Simulation summary

At the DFT-r2SCAN level, the (11-21) surface plane of TaCuSi [P-62m, no. 189] shows a surface energy of 1.90 J/m2.
According to r2SCAN+D4, Bi3As5O12 [P1, no. 1] (remark: without LO-TO splitting) has a highest zone-center phonon of 801 cm-1.
According to r2SCAN, at 300 K with vibrations, SrBe4ZrO7 [P63mc] has a volume at 300 K with vibrations by r2SCAN of 9.52 Å³ per atom.
According to DFT-HSE06, Cu2MgCr4S8 [R-3m, no. 166] has a theoretical band gap of 0.98 eV.